Calculated properties

r2SCAN+rVV10 predicts that triclinic C₁₁H₁₃N₃O₈ (P-1, No. 2) has an electron effective mass in a direction tilted 25 degrees from the a axis of 7.3 m₀ and a me* at 6° from [111] of 11 m₀.
r²SCAN gives Ca2CoRu3B4 (P-4m2) a reflectivity (450 nm) of 33 %, a reflectivity (550 nm) of 32 %, a reflectivity (633 nm) of 40 % and a reflectivity (650 nm) of 40 %.
r²SCAN predicts that tetragonal Ni₄P₄Zr₅ (I4/m, No. 87) has an elastic constant C16 of 3.9 GPa.
r²SCAN gives Rb2Sb2OF10 (P21/c) an average partial charge on rubidium by Bader partitioning of 0.94 e, an average partial charge on antimony by Bader partitioning of 3.35 e, an average partial charge on oxygen by Bader partitioning of -1.26 e and an average partial charge on fluorine by Bader partitioning of -0.73 e.
r²SCAN gives tetragonal MnNi₆V (P4/mmm, No. 123) a Drude plasma frequency of 3.00 eV, a r.m.s. Fermi speed of 2.52 ×10⁵ m/s, a ρ0λ product of 17.5 ×10⁻¹⁶ Ω m², a min. plasma freq. of 2.37 eV, a max. plasma freq. of 3.27 eV and a ρλ along the most favorable axis of 15.4 ×10⁻¹⁶ Ω m².
r²SCAN predicts that monoclinic BaGeO₅Ti (C2/c, No. 15) has an E above hull of 33 meV atom⁻¹, an energy of cohesion of 5.90 eV atom⁻¹ and a calculated density of 5.15 g cm⁻³.
r²SCAN predicts that tetragonal La₂Ni₂Sr (P4/mbm, No. 127) has a DOS at the Fermi level of 0.95 per eV per atom.
r²SCAN predicts that tetragonal AuTa₈ (I4/mmm, No. 139) has a mean atomic volume of 17.9 Å³/atom.